Me-amd adsorbates on NiAl(100) with Al termination, 1.49 nm² cell, Me-amd: N,N'-dimethylacetamidinate by r2SCAN+rVV10//rev-vdW-DF2 (remark: not checked against measurements; a forced packing, past saturation) → integral formation energy per adsorbate at 4.7 nm⁻² coverage, vs. CH$_{4}$(g), NH$_{3}$(g) and H$_{2}$(g) 3.76 eV
tetragonal TiSrO$_{3}$, osmium replacing titanium, total magnetic moment 2 μB for q = +2 and 3 μB for q = +1 by HSE06 (remark: depends on the cell's size; may include a distortion of the host itself; such values missed their lab check) → lattice relaxation energy in charge state +2, starting from the relaxed structure of charge state +1 0.88 eV, electron–phonon coupling strength (Huang–Rhys factor) in charge state +2, from the geometry of charge state +1 16, effective phonon frequency ħΩ for charge state +2 in the +2/+1 configuration coordinate diagram 46 meV, lattice relaxation energy in charge state +1, starting from the relaxed structure of charge state +2 0.91 eV, electron–phonon coupling strength (Huang–Rhys factor) in charge state +1, from the geometry of charge state +2 16, effective phonon frequency ħΩ for charge state +1 in the +2/+1 configuration coordinate diagram 46 meV
gas-phase oxygen transfer Rh(Me-amd)(CO)2 + N2O → RhO(Me-amd)(CO)2 + N2, Me-amd: N,N'-dimethylacetamidinate by transition-state theory with Eckart tunneling on ωB97M-V//ωB97X-D3(BJ) (remark: this method missed its lab check on rates; part of the path wasn't followed, so the barrier may be higher; a far lower saddle may exist) → log10 of the ratio of reaction rate to collision rate at 100 °C in the high-pressure limit -28.3, log10 of the ratio of reaction rate to collision rate at 200 °C in the high-pressure limit -23.1, log10 of the ratio of reaction rate to collision rate at 300 °C in the high-pressure limit -19.7, log10 of the ratio of reaction rate to collision rate at 400 °C in the high-pressure limit -17.2
vacuum-separated ZrO$_{2}$ (011) slab containing 6 cation planes and constructed from the non-centrosymmetric orthorhombic structure (space group Pca2_1), polar axis [001], coverage of 3 H$_{2}$O per 38 Å² on each face, with 1 H⁺ per 38 Å² shifted from the positive face to the negative face by r2SCAN+rVV10 (remark: not checked against measurements) → surface formation energy (mean of both faces, relative to the crystal and free H2O at 0 K) -0.11 J/m², energy measured from the monoclinic (P21/c) bulk and a reservoir of free H$_{2}$O at 0 K -9.9 meV per cation
bare CoSi2(111), ending in a Si-Co-Si trilayer, ordered monolayer of the thiol C18H38S (R-SH → RS* + ½ H2, R = octadecyl), surface density 5.47 molecules per nm², 2 in each cell by rev-vdW-DF2 (remark: not checked against measurements) → energy of reaction per attached molecule starting from the unfunctionalised substrate and the gas (negative if downhill) -1.43 eV, energy change per unit area on reaction of the gas with the uncoated surface (negative if energy is released) -7.8 eV/nm², work function of the bare surface 5.30 eV
amorphous In-Ga oxide (In:Ga = 1:1), O atom (neighbours Ga at 1.90 Å (which has 4 O), Ga at 1.93 Å (4 O), Ga at 1.98 Å (5 O); 2.38 Å from the defect) at an O vacancy (charge 0; the missing O was bonded to 3 Ga; nearest metals Ga at 1.5 Å, Ga at 1.6 Å, Ga at 2.4 Å, In at 3.4 Å and Ga at 3.4 Å), 1 eV broadening, energy scale calibrated to ZnO's measured peak by r2SCAN with a full core hole (remark: such values missed their lab check; a learned potential made the glass) → photon energy at which the O K-edge absorption cross section first reaches 0.25 Mb 532.58 eV, spectral centroid E$_{c}$ of the oxygen K-edge absorption in the range 528 to 548 eV 538.41 eV, energy of the sole O K-edge XANES peak 535.7 eV
wet-etch step in which H$_{3}$PO$_{4}$ in water breaks the Ta-O bond of the Ta$_{2}$O$_{5}$ cluster model TaO(OH)$_{2}$-OTaO(OH)$_{2}$, 1 further explicit water, [etchant] = 1 M, path with the metal binding the incoming group first by ωB97M-V/SMD//B3LYP-D4 (remark: this method missed its lab check; includes the metal's uptake of water; the metal may hold too few waters; forms with a further bridge, which can be much lower, were left out) → Gibbs free energy of the reactant complex relative to the separated reactants at 25 °C -31.7 kJ/mol, ΔG of the first intermediate (bond unbroken, new non-aqua ligand on the metal) vs. separated reactants at 25 °C -80.6 kJ/mol, Gibbs free energy of TS2 (Ta–O bond formation with H transfer) relative to the separated reactants at 25 °C -73.4 kJ/mol, Gibbs free energy of the second intermediate (bond intact, new non-water ligand on the metal) relative to the separated reactants at 25 °C -97.3 kJ/mol, ΔG(separated reactants → Ta-O cleavage TS3) at 25 °C -32.9 kJ/mol, ΔG$_{PC}$ relative to isolated reactants (T = 25 °C) -45.4 kJ/mol
surface reaction CH$_{2}$CH* → CH$_{2}$* + CH* on tetragonal MoSi$_{2}$(110) (Mo/Si termination) by harmonic transition-state theory on r2SCAN+rVV10//rev-vdW-DF2 (remark: the same calculation in rev-vdW-DF2 missed its lab check on barriers) → log10 of the forward rate constant in s⁻¹ at 200 °C 4.9, log10 of the forward rate constant in s⁻¹ at 300 °C 6.3, log10 of the forward rate constant in s⁻¹ at 400 °C 7.2, log10(k$_{rev}$/s⁻¹) at 300 °C, per site at unit coverages -2.8